Computed values

formula  space group  case  theory  remark  result
ZnIn2SiN4  I-42m  -  M06  -  calculated E_gap 2.78 eV
Rb5AuI4  I4/mmm  +1% biaxial strain parallel to (001)  PET-OMat-S (machine-learned potential)  -  V/N 52.3 Å3/atom
CsNaMg2Sb2  P4mm  -  PET-OMat-S (machine-learned potential)  -  V/N 35.2 Å3/atom
CaRuO3  Cmcm  -  revTPSS  doubtful: it includes the strain energy of another functional's geometry  formation energy from the elements -1.79 eV per atom
RuO4  I-42m  under 1.5 GPa  MN12-SX  -  calculated E_gap 3.83 eV
β-WP2  -  +2% biaxial strain parallel to (001)  HISS  -  density of electronic states g(E) within roughly 0.2 eV on either side of the Fermi level 0.151 states/eV per atom; strain energy 16.49 meV atom⁻¹; average in-plane stress (σ_xx + σ_yy)/2 (tensile > 0) 8.904 GPa
LaMo5  P4/mmm  -  PET-OMAD-S (machine-learned potential)  -  highest Γ-point phonon frequency of the simulation cell 246.2 cm⁻¹
Sn3Ge8Pb  P3m1  -0.75% biaxial strain parallel to (11-20)  GFN1-xTB (tight binding)  -  lowest optical-branch frequency at the BZ center (negative for an imaginary mode) 21.59 cm⁻¹